Simulation summary

HSE06 predicts that α-PbO2-type magnesium hydride (ε = +1.6% along [010], all other strain components zero) has an average distance from each atom to its closest neighbor of 1.915 angstrom, a min. H–1NN distance of 1.915 angstrom and a maximum first-shell bond length around hydrogen of 2.004 angstrom.
PBEsol predicts that LiNa₂SbS₄ (space group I4̄) (lattice parameters set to Na₂LiSbSe₄ values) has an average distance from each atom to its closest neighbor of 2.569 angstrom and an average S-site bond length (2 nearest neighbors) of 2.467 angstrom.
r2SCAN gives In₃Sb₂As (space group I4/mmm) (ε = +1.6% along [110], all other strain components zero) an average distance from each atom to its closest neighbor of 2.903 angstrom, a min. In–1NN distance of 2.816 angstrom and a maximum first-shell bond length around indium of 3.131 angstrom.
HSE06 gives HgCdCu₄Cl₈ (space group Amm2) (lattice parameters set to Cu₄CdHgBr₈ values) an average distance from each atom to its closest neighbor of 2.429 angstrom and an average Cl-site bond length (3 nearest neighbors) of 2.459 angstrom.